wurtzite GaN in P63mc, B on Ga's site next to interstitial Ga, charge 0, spin 1/2, about Cs symmetry, nucleus: Ga with 4 N at 1.97 to 2.01 Å, 2.5 Å from the atom with the most spin by r2SCAN on HSE06 geometries => quadrupole coupling eQVzz/h of ⁶⁹Ga 11.7 MHz, net spin on the atom (in its Voronoi cell) 0.013 electrons
rutile TiO2 with 1 Ti replaced by Sc and 1 by Sb in a supercell of 16 formula units, most favourable arrangement found, vanishing stress tensor, Fmm2, reference rutile cell axes with a ≤ b by r2SCAN+rVV10 (remark: not checked against measurements; its symmetry isn't settled) => lattice constant a 4.603 Å, lattice constant b 4.603 Å, lattice constant c 2.980 Å, volume per formula unit 31.57 Å³, largest deviation of a cell angle from 90° 0.1 degrees
RuO4 on the bare GaAs(110) surface, undissociated, 0.74 molecules/nm² by ωB97M-V//r2SCAN+rVV10 (remark: the same calculation in r2SCAN+rVV10 missed its lab check; partly dissociated, with a bond stretched by over 18%; a bond of the surface opens) => adsorption energy (negative if bound) -3.54 eV
Si in Fd-3m, 30° Shockley partial dislocation with an Au interstitial, Burgers vector 1/6⟨112⟩, line along ⟨110⟩, glide plane (111), core structure: glide set, with its core atoms paired along the line, one defect per 15.4 Å of line by r2SCAN (remark: this method missed its lab check) => binding energy to the dislocation (positive if they attract, charge +1) 1.47 eV, binding energy to the dislocation (positive if they attract, charge 0) 1.83 eV, binding energy to the dislocation (positive if they attract, charge -1) 1.92 eV
pristine Pt(111), surface Pt atom (bonded to 9 Pt, and to C of the adsorbate; 0.2 Å above the adsorbate-free surface's top heavy atom) beside intact adsorbed pyridine, areal coverage of 0.94 per square nanometer by r2SCAN on r2SCAN+rVV10 geometries => Bader charge of Pt (ground state) 0.03 e, Bader charge of Pt (with the core hole, counting its charge) 0.08 e
bare RuO2(110), ordered monolayer of the phosphonic acid C12H27O3P (R-PO(OH)2 → RPO3H* + H*, R = dodecyl, H* on a surface anion), 5.1 molecules per nm², 2 per cell by rev-vdW-DF2 (remark: not checked against measurements; r2SCAN+rVV10's magnetism here may be an artefact) => work function of the uncoated surface 5.69 eV
Al(CH3)2* on Al/Ir-terminated IrAl(110) precovered with 3.9 Al*/nm², slab area 1.02 × 10⁻¹⁴ cm² per cell by rev-vdW-DF2 (remark: this method missed its lab check on clean surfaces) => formation energy (against Al(s), CH4(g) and H2(g)) -0.26 eV, change in adsorption energy from the clean surface (positive if weaker) 0.22 eV
a-Si4O5N2, reaction Si-N + H2 → Si-H + H-N of one molecule with one Si-N bond, lowest value found among bonds of this type by r2SCAN on r2SCAN+rVV10 geometries (remark: the same calculation in r2SCAN+rVV10 missed its lab check on reaction energies; a learned potential made the glass) => reaction energy (from the free gas and the empty glass, negative if favourable) -1.45 eV
α-cristobalite SiO2(101) with 4.9 ≡Si-OH per nm² (one OH per surface Si bearing it), etch step (*NH)3SiF + HF(g) + HF(g) → (*NH)2SiF2 + *NH2 + HF(g) (HF breaking the Si-N back bond, with a second HF as the proton's relay; NH in place of three of the site's O neighbours), periodic surface cell, 1.63 nm² in area by ωB97M-V//r2SCAN+rVV10 (remark: r2SCAN+rVV10 missed its lab check on barriers; a better way to the gas may need less; a higher saddle may lie on the way; the saddle covers only a later part of the step) => overall barrier (largest rise from any state to a later one, desorption included) 0.48 eV
amorphous indium gallium zinc oxide with an atomic ratio of In:Ga:Zn = 1:2:1, O atom (bonded to 2 In, 1 Ga and 1 Zn; 3.79 Å from the defect) at interstitial H (charge -1; as a hydroxyl; nearest metals In at 2.7 Å, In at 2.9 Å, Ga at 3.1 Å, Ga at 3.2 Å and In at 3.2 Å) by r2SCAN (remark: not checked against measurements; a learned potential made the glass; metals trap two of the electrons, and in HSE06 such forms are almost never as stable as charge +1; includes a lasting rearrangement of the glass; without the cell's charged background, about 0.2 eV higher per unit of positive charge; with the core hole its sign may differ) => initial-state O 1s binding-energy shift (relative to its element's mean in the defect-free film) -0.29 eV, initial-state O 1s binding-energy shift (relative to the same atom without the defect) -0.69 eV
gas-phase abstraction Mo((CH3)3CN)2Cl2 + OH → Mo(CH3C(CH2)(CH3)N)((CH3)3CN)Cl2 + H2O by transition-state theory with Eckart tunneling on PW6B95-D3(BJ)//ωB97X-D3(BJ) (remark: not checked against measurements) => log10 of the rate constant in cm³ molecule⁻¹ s⁻¹ (100 °C, high-pressure limit) -11.4, log10 of the rate constant in cm³ molecule⁻¹ s⁻¹ (200 °C, high-pressure limit) -11.7, log10 of the rate constant in cm³ molecule⁻¹ s⁻¹ (300 °C, high-pressure limit) -11.9, log10 of the rate constant in cm³ molecule⁻¹ s⁻¹ (400 °C, high-pressure limit) -12.1
amorphous indium gallium zinc oxide with an atomic ratio of In:Ga:Zn = 3:1:1, In atom (bonded to 5 O and 1 H; to 6 O without the defect; 2.33 Å from the defect) at an O vacancy holding one H (charge +1; as H on metal; the missing O was bonded to 4 In; nearest metals In at 2.1 Å, In at 2.3 Å, In at 2.3 Å, In at 2.5 Å and In at 3.1 Å) by LAK on r2SCAN geometries (remark: such values missed their lab check, which had only other elements; a learned potential made the glass) => quadrupole coupling C_Q of ¹¹⁵In -234 MHz
SiH2Cl2(ads) → SiH2Cl(ads) + Cl(ads) over EtCp-precovered (1.9 per nm²) Ni/Si-terminated NiSi(111), slab area 1.54 × 10⁻¹⁴ cm² per cell by RPBE//rev-vdW-DF2 (remark: only an estimate, as no saddle converged) => reverse activation barrier from the separately adsorbed products 1.60 eV
4H-SiC, substitutional F on the C site complexed with a C antisite on the Si site, 4H polytype, charge 0, spin 1/2, on the hexagonal site of Si and the quasi-cubic site of C, about Cs symmetry, nucleus: C with 1 C at 1.57 Å and 3 Si at 1.91 to 2.00 Å, 1.57 Å from the atom with the most spin by r2SCAN on HSE06 geometries (remark: in a test radical the isotropic part was over 25% off the all-electron value) => isotropic ¹³C hyperfine coupling a -22.7 MHz, axial ¹³C hyperfine coupling b (A∥ = a + 2b) 0.51 MHz
the reaction HCHO* → HCO* + H* on Rh(111) precovered with 9.9 CO per nm², 1.01 nm² cell by rev-vdW-DF2 (remark: the barrier may be too high, as the path starts above the reactants' lowest state) => C-H distance in the transition state (breaking bond) 1.51 Å, magnitude of the transition state's imaginary frequency (rigid slab) 536 cm-1, net Bader charge on the adsorbate in the transition state -0.21 e, zero-point correction to the forward barrier -0.13 eV
OH-terminated α-Al2O3(0001) with 15.3 bridging OH nm⁻², band of the umbrella of CH3 bonded to Si (3 modes per cell) at the reacting site before the step O-SiMe3* + ZnEt2 → O-ZnEt* + SiMe3Et (earlier: SiMe3(NMe2) binds at O-H and loses NMe2 as HNMe2), computational cell 1.4 nm² in area by r2SCAN+rVV10 (remark: not checked against measurements) => infrared intensity (per cell, field normal to the surface) 30 km/mol
amorphous indium gallium zinc oxide with an atomic ratio of In:Ga:Zn = 2:3:1, Ga atom (neighbours O at 1.88, 1.91 and 1.91 Å; nearest metal Zn at 2.66 Å; 3.56 Å from the defect) with the most spin in its sphere at an O vacancy holding one H (charge 0; as H on metal; the missing O was bonded to 1 In, 2 Ga and 1 Zn; nearest metals Ga at 1.8 Å, Ga at 2.2 Å, In at 2.4 Å, Zn at 2.9 Å and Ga at 3.6 Å) by LAK on r2SCAN geometries (remark: a learned potential made the glass; it may ionize in a larger cell; this form is never the stable one in HSE06) => net s spin on the atom (in its PAW sphere) 0.152 electrons, net p spin on the atom (in its PAW sphere) 0.078 electrons, net d spin on the atom (in its PAW sphere) 0.007 electrons
C in Fd-3m, substitutional S complexed with substitutional S, charge -2, Cs symmetry, atom: the defect's S, with 7 C and 1 S as neighbours by RPBE at r2SCAN's lattice => single-atom (Einstein) wavenumber (stiffest axis, with all other atoms held, 96-site cell, one k-point) 775 cm-1
CuAu-I ordered InGaAs2 in P-4m2, substitutional Ag on the Ga site, total spin moment of 0 μB in the 0 charge state and 1 μB in the -1 charge state by HISS (remark: the spin is unsure; such barriers missed their lab check, and real ones can be far lower) => classical capture barrier from the configuration-coordinate curves (electron capture at charge 0) 0.87 eV, Marcus capture barrier (electron capture at charge 0) 1.39 eV, classical capture barrier from the configuration-coordinate curves (hole capture at charge -1) 0.07 eV, Marcus capture barrier (hole capture at charge -1) 0.03 eV
Al at the Σ5 (310)[001] symmetric tilt grain boundary in bcc W, substituting for W, 1.26 solute atoms per nm² by LAK + Landauer transport (remark: the same calculation in r2SCAN missed its lab check on pure metals' clean boundaries; may not be converged) => specific resistance added to the clean boundary's 0.23 fΩ m², specific resistance 1.52 fΩ m², mean electron reflection probability 53.7 %, Landauer conductance per area 0.3542 ×10¹⁵ S/m²
(001)-oriented polar orthorhombic Hf0.5Zr0.5O2 (space group Pca2_1) between short-circuited hafnium-terminated HfN(111) electrodes, 8 cation planes thick, ordered alloy, rock-salt HfN strained to fit the film, abrupt single-domain model, polarization counted from cubic fluorite, polarized from bottom to top, with one O moved from the film's outermost layer into the electrode at the top interface, one per 79 Å², neutral cell, planes counted from the interface that the polarization points away from by r2SCAN+rVV10 (remark: not checked against measurements; the electrode is strained by up to 5.3%; the film became distorted at an interface) => out-of-plane polar cation-anion offset in cation plane 2 0.25 Å, out-of-plane polar cation-anion offset in cation plane 3 0.26 Å, out-of-plane polar cation-anion offset in cation plane 4 0.27 Å, out-of-plane polar cation-anion offset in cation plane 5 0.26 Å, out-of-plane polar cation-anion offset in cation plane 6 0.26 Å, out-of-plane polar cation-anion offset in cation plane 7 0.20 Å
interstitial O in amorphous InGaZnO4 of low density (5.53 g/cm³), at a site where it rests at charge 0 as a peroxide ion, with O bonded to Zn at 1.96 Å, In at 2.13 Å, and O bonded to In at 2.18 Å, In at 2.24 Å, In at 2.33 Å, Fermi level at the conduction band minimum, against ½O2 by HISS (remark: a learned potential made the glass; not checked against measurements, and a related check on crystals missed; a single hole may be bound too weakly; one site in one model; includes a lasting rearrangement of the glass) => formation energy (charge -1) -0.45 eV
GaN with SiO2 films on its polar faces, N atom (bonded to 1 O at 1.49 Å and 2 Ga at 1.94 to 1.95 Å; bonded to the added O; 1.0 Å into the GaN from the interface at the Ga face (0001) of GaN) at a Ga dangling bond (backed by three N) with added O (charge +1; 0.3 Å into the GaN from the interface at the Ga face (0001) of GaN) in a stack by PBEsol ΔSCF on HSE06 geometries (remark: atoms' shifts narrowly missed their lab check; one small model of the interface) => core-level N 1s binding-energy shift (relative to the mean line inside the GaN without the defect) 2.01 eV, initial-state part of the N 1s shift (relative to the mean line inside the GaN without the defect) 2.07 eV, final-state (screening) part of the N 1s shift (relative to the mean line inside the GaN without the defect) -0.06 eV
gas-phase oxidative addition of HI to Cu(acac) to give CuH(acac)I, acac: acetylacetonate by PBE0-D3(BJ)//ωB97X-D3(BJ) (remark: the same calculation in ωB97M-V missed its lab check on transition metals' reaction enthalpies; a species has a lower, rearranged form; a species is a high-lying triplet, not what would really form) => reaction enthalpy at 298 K 62.1 kJ/mol
cubic BAs in F-43m, substitutional Cu on the B site, lowest-energy configuration for each charge state by r2SCAN (remark: the spin is unsure; not checked against measurements) => transition level above valence band (0/-1) 0.28 eV, pressure coefficient of the transition level's height above the valence band (0/-1) -1 meV/GPa, pressure coefficient of the transition level's depth below the conduction band (0/-1) -6 meV/GPa
an O vacancy near the interface of amorphous Al2O3 on amorphous SiO2, 6.1 Å into the amorphous SiO2 from interface 1, total charge 0, reaction: among the atoms of Si-Si + a free H atom, a step that forms Si-H by HSE06 (remark: one path at one site in one model; a more direct path may be much lower; not checked against measurements) => forward barrier 0.06 eV, reverse barrier 3.45 eV
amorphous indium gallium zinc oxide with an atomic ratio of In:Ga:Zn = 3:1:2, O atom (bonded to 3 In and 1 Zn; 2.82 Å from the defect) at an O vacancy holding one H (charge +1; as H on metal; the missing O was bonded to 3 In and 1 Ga; nearest metals Ga at 1.9 Å, In at 2.2 Å, In at 2.3 Å, In at 2.7 Å and Zn at 3.0 Å) by r2SCAN (remark: not checked against measurements; a learned potential made the glass; without the cell's charged background, about 0.2 eV higher per unit of positive charge; with the core hole its sign may differ) => initial-state O 1s binding-energy shift (relative to its element's mean in the defect-free film) 0.20 eV, initial-state O 1s binding-energy shift (relative to the same atom without the defect) -0.02 eV
an O vacancy near the interface of HfO2/SiO2 on Si(001), 2.3 Å into the amorphous SiO2 from interface 3, the second interface of SiO2 with HfO2, at a site bonded to 2 Si by HSE06 (remark: one site in one model; a metastable level; includes a wider rearrangement of the stack; not converged with the cell's size; this method missed its lab check; includes rebonding) => mass-weighted displacement ΔQ between the charge states (+2/+1) 17.0 amu^½ Å
Ge in Fd-3m, ordered alloy with S substituting for 1 of 16 Ge atoms, charge-neutral Ge15S cell with F-43m symmetry, sheared on the (111) plane in the [11-2] direction, remaining stresses relaxed to zero by HSE06 on r2SCAN geometries (remark: on a coarse k-mesh that may miss the band edges) => band gap (from the highest filled to the lowest empty level, so zero if the guest adds carriers, at r2SCAN's highest stress) 0.00 eV
Cu in Fm-3m, randomly placed Zn atoms on Cu sites, 25.0 per 100 lattice sites by r2SCAN on PBEsol geometries => density of states at the Fermi level 0.28 states/(eV atom)
zinc-blende CdTe in F-43m, In on Cd's site next to Na on Cd's site, charge 0 by r2SCAN => Bader charge of Te (one atom 1.7 Å from the defect's centre) -0.70 e, Bader charge of Te (mean over 2 atoms 3.6 Å from the defect's centre) -0.61 e, Bader charge of Te (mean over 2 atoms 3.8 Å from the defect's centre) -0.72 e, Bader charge of Cd (mean over 2 atoms 4.0 Å from the defect's centre) 0.61 e, Bader charge of Cd (mean over 2 atoms 4.1 Å from the defect's centre) 0.60 e, Bader charge of Te (one atom 4.9 Å from the defect's centre) -0.60 e
gas-phase ligand exchange Cu(dmap)2 + SiH2I2 → Cu(dmap)I + SiH2IOCH(CH2N(CH3)2)(CH3), dmap: 1-dimethylamino-2-propoxide by ωB97M-V//ωB97X-D3(BJ) (remark: not checked against measurements; part of the path wasn't followed, so the barrier may be higher) => transition-state enthalpy at 298 K (relative to the separated reactants, doublet path) -58.2 kJ/mol